Simulation summary

DFT (PBEsol) predicts that the (110) surface of Hf4RuZn3 [P4/mmm] (6.9 Å thick) has a surface energy per unit area of 1.97 J m-2.